First-principles data

- gas-phase reaction [Zn(vinyl)2]2 → 2 Zn(vinyl)2: ωB97M-V//PBE0-D3(BJ) (remark: not checked against measurements; the dimer is a loose pair) dissociation enthalpy at 298 K 43.8 kJ/mol, Gibbs energy of reaction at 298 K and 1 bar -11 kJ/mol, Gibbs energy of reaction at 500 K and 1 bar -49 kJ/mol, Gibbs energy of reaction at 700 K and 1 bar -87 kJ/mol
- V,N-codoped polar orthorhombic HfO$_{2}$ (Pca2₁) with V on 3.12% of cation sites and N on 1.56% of anion sites, σ = 0, Hf$_{31}$VO$_{63}$N SQS (one configuration), lowest path found for P reversal of 32 f.u., no constraint on the path: LDA (remark: not checked against measurements) switching barrier 57.1 meV per formula unit
- Si (silicon), Mg on a lattice site (MgSi), charge +1, spin 3/2, about Td symmetry, nucleus: Si with 3 Si at 2.33 Å and 1 Mg at 2.59 Å, 2.59 Å from the atom with the most spin, mean of 4 alike: DD-PBE0 on HSE06 geometries (remark: the isotropic part lacks core polarization) isotropic ²⁹Si hyperfine coupling a -15.5 MHz, axial ²⁹Si hyperfine coupling b (A∥ = a + 2b) -11.5 MHz
- reaction Ru(acac)3(g) + 57/2 O3(g) → Ru(s) + 9 CO2(g) + 6 CO(g) + 57/2 O2(g) + 21/2 H2O(g), acac: acetylacetonate: optB88-vdW//rev-vdW-DF2 (remark: this method missed its lab check, putting depositions too far uphill) electronic reaction energy -90.62 eV, reaction free energy with each gas at 1 bar (200 °C) -108.08 eV, reaction free energy with each gas at 1 bar (300 °C) -111.70 eV, reaction free energy with each gas at 1 bar (400 °C) -115.24 eV
- 4H-SiC (P63mc), Bi migration by the vacancy mechanism, path: the lowest for long-range travel within one plane, on Si's site, paired with a vacancy of Si, charge +1: r2SCAN (remark: a rival form or path lies close; the supercell may bias an open shell's anisotropy; not checked against measurements) lowest principal value of the saddle's elastic dipole less the ground state's orientation average (positive if it expands the crystal) 6.5 eV, middle principal value of the saddle's elastic dipole less the ground state's orientation average (positive if it expands the crystal) 9.2 eV, highest principal value of the saddle's elastic dipole less the ground state's orientation average (positive if it expands the crystal) 33.7 eV
- YAG (YAG) (Ia-3d), Ta in an interstitial position (Ta$_\text{i}$): HSE06 (remark: a lower state may be missing; an unsure finite-size correction; this method missed its lab check on levels) zero phonon line (electron capture at charge +5) 3.34 eV, relaxation energy (electron capture at charge +5) 1.15 eV, mean phonon energy (electron capture at charge +5) 78 meV, lower bound on the Huang Rhys factor (electron capture at charge +5) 14.7, classical barrier to nonradiative capture (electron capture at charge +5) 1.05 eV, emission peak if radiative (electron capture at charge +5) 2.19 eV
- non-crystalline HfO$_{2}$ with 6.7 surface OH groups per square nanometer, bis(ethylcyclopentadienyl)ruthenium adsorbed on a full inhibitor layer of acetylacetone (enol) (bound by Hacac + OH* → C5H7O2* + H2O; 3.3 per nm²), 1.19 nm² supercell, gas pressure 10 Pa: transition-state theory on HSE06-D3(BJ)//r²SCAN+rVV10 (remark: not checked against measurements; crowded by its periodic images; one patch of a glass that a learned potential made; with estimated vibrations) log10 of the equilibrium fractional coverage by the intact molecule, ignoring reactions (250 °C) -6.9
- OH-terminated α-cristobalite SiO$_{2}$(101) bearing 4.9 single Si–OH groups per square nanometer, Ti atom (bonded to 4 O, and to O of the surface) of intact adsorbed Ti(OEt)4, surface coverage 0.61 nm⁻²: PBEsol ΔSCF on r²SCAN+rVV10 geometries (remark: its lab check passed, but had no case like this; its calibration, in a metal, may not carry over; less sure for a transition metal in a compound) core-level Ti 2p3/2 binding energy (from the vacuum level of the adsorbate-free surface, calibrated to one measured line) 462.24 eV
- a-InGaZnO (In:Ga:Zn = 5:1:3), O atom (bonded to 3 In; 3.66 Å from the defect) at an O vacancy holding one H (charge -1; as H on metal; the missing O was bonded to 3 In and 1 Zn; nearest metals In at 1.9 Å, Zn at 2.3 Å, In at 2.3 Å, In at 2.5 Å and In at 3.7 Å): LAK on r²SCAN geometries (remark: such values missed their lab check; a learned potential made the glass; it may ionize in a larger cell; metals trap two of the electrons, and in HSE06 such forms are almost never as stable as charge +1) quadrupole coupling C_Q of ¹⁷O 5.59 MHz
- gaseous RuCpH, name: (cyclopentadienyl)hydridoruthenium: B2GP-PLYP-D3(BJ)//ωB97X-D3(BJ) (remark: not checked against measurements; spin-contaminated) vertical electron affinity 0.39 eV
- monoclinic (P21/c) Hf0.5Zr0.5O2 with Mg on 6.25% of the cation sites and compensating vacancies on 3.12% of the O sites, clamped to the polar phase's (001) plane at 0% biaxial strain, in its own lowest orientation, one quasi-random Hf15Zr15Mg2O62 cell: r²SCAN+rVV10 effective coordination number of O 3.4, mean bond length of O 2.126 Å
- Si–O bond cleavage in SiF$_{3}$-OSi(CH$_{3}$)$_{3}$ (silylated oxide or low-k film cluster model) by OH⁻ in aqueous solution, 3 additional explicit water molecules, 1 M etchant, associative mechanism: r²SCAN-D4/SMD//B3LYP-D4 (remark: this method missed its lab check; no saddle was found, so a constrained structure stands in for it) Gibbs energy of the first transition state relative to the separated reactants (Si-O forms and H transfer, 25 °C) 32.2 kJ/mol
- hexagonal ZnO (P63mc) in which Hf substitutes for 2.08% of the Zn (dopant concentration 8.8×10²⁰ cm⁻³), neutral dopants in a periodic supercell, undoped r2SCAN lattice parameters, without SOC: r2SCAN (remark: not checked against measurements) Fermi level above the conduction band edge 1.451 eV
- step with initial state cyclo[CCCHCHCH]* and final state CHCHCHCC* on Mo (111): harmonic transition-state theory on r²SCAN+rVV10//rev-vdW-DF2 (remark: the same calculation in rev-vdW-DF2 missed its lab check on barriers) log10 of the forward rate constant in s⁻¹ (200 °C) 4.4, log10 of the forward rate constant in s⁻¹ (300 °C) 5.9, log10 of the forward rate constant in s⁻¹ (400 °C) 7.1, log10 of the backward rate constant in s⁻¹ (300 °C) 2.8
- oxygen vacancy in low-density amorphous InGaZnO$_{4}$ (5.24 g/cm³): DD-PBE0 (remark: a learned potential made the glass; not checked against measurements) standard deviation over samples of the transition level (+2/0, between each charge's most stable site) 0.17 eV
- α-alumina, aluminum–oxygen divacancy (VAl–VO), energetically preferred configuration in each charge state: HSEsol (remark: the supercell may bias an open shell's anisotropy; not checked against measurements) lowest principal value of the elastic dipole (positive if it expands the crystal) (charge 0) 1.5 eV, middle principal value of the elastic dipole (positive if it expands the crystal) (charge 0) 6.0 eV, highest principal value of the elastic dipole (positive if it expands the crystal) (charge 0) 10.7 eV
- the reaction iPr-dad* → CH3CH(CH3)NCHCNCH(CH3)CH3* + H* on Si-terminated CoSi2(111), iPr-dad: 1,4-diisopropyl-1,4-diazabutadiene: harmonic transition-state theory on optB88-vdW//rev-vdW-DF2 (remark: the same calculation in rev-vdW-DF2 missed its lab check on barriers; the barrier may be too low, as DFT didn't follow the whole path) log10 of the forward rate constant in s⁻¹ (200 °C) 9.1, log10 of the forward rate constant in s⁻¹ (300 °C) 10.0, log10 of the forward rate constant in s⁻¹ (400 °C) 10.6, log10 of the backward rate constant in s⁻¹ (300 °C, per site at unit coverages) 7.0, log10 of the reaction probability per collision from the gas (300 °C) 0.0
- gaseous ScMe3, name: trimethylscandium: ωB97M-V without VV10//ωB97X-D3(BJ) dipole moment 0.47 D
- GaN (gallium nitride), Si-on-N substitution (SiN), μ$_{tot}$(q = 0) = 1 μB, μ$_{tot}$(q = -1) = 0 μB: HSE06 transition level above valence band (0/-1) 1.76 eV, transition level below conduction band (0/-1) 1.45 eV [experiment: GaN (P63mc): defect level above the valence band 0.19 eV (for Si, acceptor, N site); GaN (wurtzite, P63mc): defect level above the valence band 0.19 eV (for Si, deep acceptor, N site)]
- a-InGaZnO (In:Ga:Zn = 1:1:2), Zn atom (neighbours O at 1.90, 1.91 and 2.01 Å; nearest metal Ga at 2.84 Å; 1.97 Å from the defect) at an O vacancy (charge +1; the missing O was bonded to 1 Ga and 2 Zn; nearest metals Ga at 1.8 Å, Zn at 2.0 Å, Zn at 2.4 Å, Zn at 3.5 Å and Zn at 3.7 Å): r2SCAN (remark: not checked against measurements; a learned potential made the glass; the isotropic part lacks core polarization; this form is never the stable one in HSE06) isotropic ⁶⁷Zn hyperfine coupling 72.8 MHz, principal ⁶⁷Zn hyperfine value (smallest in size) 62.8 MHz, principal ⁶⁷Zn hyperfine value (middle in size) 70.2 MHz, principal ⁶⁷Zn hyperfine value (largest in size) 85.4 MHz
- gas-phase electron-impact dissociative ionization MoF$_{2}$Cl + e⁻ → Cl⁺ + MoF$_{2}$ + 2e⁻: B2GP-PLYP-D3(BJ)//ωB97X-D3(BJ) (remark: not checked against measurements) thermochemical threshold energy at 0 K 17.04 eV
- Pca2₁ ZrO$_{2}$ with 12.5% Gd on cation sites, compensated by vacancies on 3.12% of O sites, single-domain (111) epitaxial film at +2% in-plane biaxial strain, single Zr$_{28}$Gd$_{4}$O$_{62}$ SQS, 1 ∥ long axis, 3 ∥ polarization defined relative to the fluorite phase: r²SCAN+rVV10 (remark: not checked against measurements; the polar phase is strongly distorted; a more distorted form of the stress-free polar phase is lower; functionals disagree widely) piezoelectric constant d33,f of a clamped film (along its normal) 9.76 pm/V
- a-HfF$_{4}$, ligand transfer F* + AlCl(CH3)2 → Cl* + AlF(CH3)2, which hands Cl to a top Hf atom (originally bonded to 6 F), 1.39 nm² slab cell: r²SCAN+rVV10 (remark: not checked against measurements; one site of one small amorphous model) reaction energy (from the separated reactants to the separated products) -0.03 eV, reaction energy (from the separated reactants to the adsorbed products, before desorption) -1.56 eV, desorption energy of the gaseous product 1.53 eV
- amorphous In-Ga-Zn oxide (In:Ga:Zn = 2:2:1), O atom (bonded to 3 In and 1 Ga; 3.77 Å from the defect) at interstitial H (charge +1; as a hydroxyl; nearest metals Zn at 2.5 Å, Zn at 2.6 Å, Ga at 2.7 Å, In at 2.7 Å and In at 2.9 Å): HSE06 on r²SCAN geometries (remark: such values missed their lab check; a learned potential made the glass) quadrupole coupling C_Q of ¹⁷O -1.92 MHz
- wurtzite Zn0.67Mg0.33O with Ce on 4.17% of the cation sites and compensating vacancies on 4.17% of the cation sites, stress-free, one quasi-random Zn28Mg16Ce2O48 cell: r²SCAN+rVV10 (remark: not checked against measurements) longitudinal sound speed along c at open circuit 5.57 km/s
- gas-phase dissociative electron attachment e⁻ + SiH3CH2SiH2Me → SiH3CH2SiH2 + CH3⁻, parent molecule: 1,3-disilabutane: CCSD(T)//ωB97X-D3(BJ) (remark: not checked against measurements) thermochemical threshold energy at 0 K 3.73 eV
- amorphous MoO3 with 4.1 OH per nm² (a model of molybdenum's native oxide), reaction O-H* + Ru(chd)(CO)3 → O-Ru(CO)3(chd·H)* (Ru(chd)(CO)3 = tricarbonyl(1,3-cyclohexadiene)ruthenium), 1.46 nm² cell, gas at 10 Pa: transition-state theory on HSE06-D3(BJ)//r²SCAN+rVV10 (remark: r2SCAN+rVV10 missed its lab check on sticking probabilities; an electron probably moves on adsorption; one patch of a glass that a learned potential made; with estimated vibrations) Arrhenius activation energy of the reaction from the adsorbed state (250 °C) 0.64 eV, log10 of the rate constant of the reaction from the adsorbed state in s⁻¹ (250 °C) 6.4, log10 of the forward rate per site in s⁻¹, ignoring the reverse reaction (250 °C) -0.1
- Ir(acac)(CO)2 adsorbed on Si-terminated IrSi(011) (axes b < a < c), acac: acetylacetonate: detailed balance with unit sticking on rev-vdW-DF2 (remark: this method missed its lab check on binding energies) log10 of the desorption rate constant in s⁻¹ (200 °C) -10.1, log10 of the desorption rate constant in s⁻¹ (300 °C) -5.1, log10 of the desorption rate constant in s⁻¹ (400 °C) -1.5
- clean W(110), reaction RuCpEt(CO)2 → Ru(C5H5)Et(CO)* + CO* (RuCpEt(CO)2 = dicarbonyl(cyclopentadienyl)(ethyl)ruthenium), 1.13 nm² supercell, gas pressure 10 Pa: transition-state theory on optB88-vdW//r²SCAN+rVV10 (remark: r2SCAN+rVV10 missed its lab check on sticking probabilities; a higher saddle may lie on the way; an unconfirmed saddle; with estimated vibrations) log10 of the rate constant of the reaction from the adsorbed state in s⁻¹ (250 °C) 12.6
- substitutional Ru on the Ti site in amorphous TiN, unweighted average over sites: PBEsol on r²SCAN geometries (remark: not checked against measurements; a learned potential made the glass; some hops don't start from their lowest state; the electronic state varies in some hops; sites were chosen for an easy hop of the host's atom) barrier to hop into a neighbouring Ti vacancy 1.30 eV
- SiCl$_{3}$CH$_{3}$* dissociation to SiCl$_{2}$CH$_{3}$* + Cl* on Si-terminated RhSi(011), a MnP-type structure indexed with b < a < c: harmonic transition-state theory on rev-vdW-DF2 (remark: this method missed its lab check on barriers) log10 of the forward rate constant in s⁻¹ (200 °C) 1.3, log10 of the forward rate constant in s⁻¹ (300 °C) 3.3, log10 of the forward rate constant in s⁻¹ (400 °C) 4.6, log10 of the backward rate constant in s⁻¹ (300 °C, per site at unit coverages) -6.2, log10 of the reaction probability per collision from the gas (300 °C) -9.0
- a-InGaZnO (In:Ga:Zn = 1:2:1), In atom (bonded to 5 O; to 6 O without the defect; 3.79 Å from the defect) at an O vacancy (charge 0; the missing O was bonded to 3 In and 1 Ga; nearest metals In at 1.3 Å, Ga at 2.0 Å, In at 2.4 Å, In at 2.5 Å and Zn at 3.1 Å): LAK on r²SCAN geometries (remark: such values missed their lab check, which had only other elements; a learned potential made the glass) quadrupole coupling C_Q of ¹¹⁵In -232 MHz